DFT results

cubic PbO (Fm-3m, #225) was studied in rev-vdW-DF2, where its total energy with respect to the Pbcm structure equals 142.8 meV atom⁻¹.